Within r²SCAN+rVV10, ZnCu2GeTe2S2 (P21212) is found to have a shear modulus of 29 GPa and a Young's modulus of 76 GPa.
Within DFT (r2SCAN), ZrNb3 (Immm) is found to have a shear modulus of 31 GPa and a Young's modulus of 86 GPa. As measured, Nb0.75Zr0.25 (alloy, Im-3m) has a Young's modulus of 84.8 GPa (polycrystal, 300 K, 0.25 mm wire).